Calculated properties

HSE06+D3(BJ)//r2SCAN+rVV10 predicts that Ag 2-mer on clean Si(100) reconstructed p(2×2) with buckled dimers (lowest-lying isomer found, unreacted with the support) (remark: the same calculation in r2SCAN+rVV10 missed its lab check; may include a change of the surface itself; the program warned about an electronic state) has an E_b/n relative to isolated adatoms (positive = attractive) of 0.07 eV, an energy to remove one atom from the cluster as an isolated adatom of 0.15 eV and an E_b/n relative to isolated gas-phase atoms (positive = bound) of 2.62 eV. DFT (PBEsol) gives a 5-atom W cluster on TiN(111) terminated by a complete NH layer at the positions of the next N layer (lowest-lying isomer found, unreacted with the support) (remark: the same calculation in r2SCAN+rVV10 missed its lab check; rests on an intact structure that is metastable against reacting with the surface; an idealized termination) an E_b/n relative to isolated adatoms (positive = attractive) of 0.78 eV, an E_form per atom (vs. bulk metal) of 2.88 eV, an E_b/n relative to isolated gas-phase atoms (positive = bound) of 6.27 eV and a splitting energy into 3-atom + 2-atom adsorbed clusters of 1.86 eV.